Ta-site Al at the (10-12) twin boundary in TaN (WC structure type), solute on the Ta site 0.2 Å away from the interface plane, boundary area of 0.69 nm² per solute atom / r2SCAN (remark: not checked against measurements) / segregation energy E_seg (zero: solute substituting in bulk TaN, negative: bound): -1.35 eV